DFT results

Crystal	Space group	Case	Functional	VBM depth below vacuum [eV]
SrPbSe2	P4/mmm	(110) surface, 9.2 Å film	GGA-PBEsol	4.29
AsCuSr(11-20) surface	P-6m2, no. 187	8.3 Å thick	GGA-PBEsol	3.34
Br$_2$Li$_4$O(100) surface	I4/mmm, no. 139	3.9 Å thick	GGA-PBEsol	5.70
Al$_2$GeO$_5$(001) surface	Cmcm, no. 63	4.7 Å thick	PBEsol+D3	5.65